Calculations on an iron-for-silicon substitution (Fe(Si)) in α-quartz SiO2 (charge 0, spin 2, about C2 symmetry, nucleus: O with 1 Si at 1.62 Å and 1 Fe at 1.74 Å, 1.74 Å from the atom with the most spin, mean of 2 alike) with DFT-HSE06 yield a net p spin on the atom (in its PAW sphere) of 0.072 electrons.